First-principles data

## W3Ge2Si4 (Cm), +2.25% biaxial strain in the (001) plane
DFT (PBEsol) results
DOS within ~0.2 eV of EF: 0.173 states/eV per atom

## Fe3Ni5Zn2 (P4/mmm, #123), +2.25% shear, axes [100] and [001]
DFT (PBE) results
net spin moment: 1.02 μ_B/atom

## ordered Sn0.5Si0.5O2 (P63, #173)
PET-OMat-S (machine-learned potential) results
atomic volume: 19.8 Å³ per atom

## Mn2AsPS6, 2D form
DFT (r2SCAN) results
remark: doubtful
ionization energy: 5.54 eV

## LiAlTi2O6 (Pmm2)
DFT (r2SCAN) results
computed direct band gap: 3.412 eV

## MoReTe4 (P-6m2, #187)
rev-vdW-DF2 results
ΔEf: -0.01 eV atom⁻¹

## wurtzite CdSe (P63mc), -1% uniaxial strain along [0001]
rev-vdW-DF2 results
remark: without LO-TO splitting
highest Γ-point phonon frequency: 181 1/cm

## Fe3Al (Fm-3m), at 12 GPa
revTPSS results
DOS within ~0.2 eV of EF: 0.798 states/eV per atom
Fermi velocity averaged over the Fermi surface: 2.618 10⁵ m/s
electron spin polarization in an energy window around EF: -33.86 %
highest spin moment of any atom: 2.254 μB
observed: Fe3Al (D03, Fm-3m) at ambient pressure: ordered moment 1.46 μB (for Fe, 298 K, A site, neutron diffraction)